Computed values

Task: estimate the HSE06-D3(BJ)//r²SCAN+rVV10 with a CCSD(T) cluster correction result for the etch step (*O)2SiF2 + CH3F(g) → (*O)SiF3 + *OCH3 (CH3F breaking the Si-O back bond; once the site has reacted with 1 HF) on OH-functionalized amorphous SiO2 at 4.1 OH/nm² (Si center, neighbors before reaction F (1.57 Å), F (1.58 Å), O (1.60 Å) and O (1.61 Å), scission of the 1.61 Å bond, 1.45 nm² cell) (remark: not checked against measurements; one patch of a glass that a learned potential made; one site of one small amorphous model; the surface is metastable, as it has a lower form).
Answer: adsorption energy before reaction (negative if bound) -0.36 eV and reaction energy (from the separated reactants to the product) -0.45 eV

Task: estimate the rev-vdW-DF2//r²SCAN+rVV10 result for the reaction Si3H8(g) + H* → Si2H5* + SiH4(g) (exchange with a surface group; the molecule's Si atom gives one of its own H atoms to the leaving group, and takes the surface's) at a surface Si atom on H-passivated Si(001)-(2×1) (2.36 nm² slab cell) (remark: not checked against measurements).
Answer: adsorption energy before reaction (negative if bound) -0.45 eV, reaction energy (from the separated reactants to the separated products) -0.40 eV, reaction energy (from the separated reactants to the adsorbed products, before desorption) -0.56 eV and desorption energy of the gaseous product 0.16 eV